Calculated properties

reaction Mo(CO)6* + O* → Mo(CO)5* + CO2* on Mo(321) precovered with 10.8 O per nm², simulation cell of 1.67 nm² in the surface plane; rev-vdW-DF2 (remark: the barrier may be too high, as the path starts above the reactants' lowest state); length of the breaking Mo-C bond in the transition state: 2.74 Å; dTS(C-O), forming bond: 1.22 Å; ν_imag of the transition state (magnitude, slab frozen): 160 cm-1; net charge on the adsorbate at the saddle point (Bader partitioning): -1.46 e; change in forward activation energy on including zero-point energy: -0.02 eV